Computed values

Compound	System	Functional	Result
reactant complex of the gas-phase protolysis NiH(tmeda)Cl + H2 → NiH2(tmeda) + HCl	triplet; tmeda: tetramethylethylenediamine	ωB97X-D3(BJ)	total Hirshfeld charge on the first reactant's atoms 0.01 e; net spin population on the first reactant's atoms 2.00
reaction intermediate along the gas-phase insertion pathway from RhCl3 and GeH2 to Rh(GeH2Cl)Cl2	singlet, with both the old and the new bonds	ωB97X-D3(BJ)	total Hirshfeld charge on the first reactant's atoms -0.28 e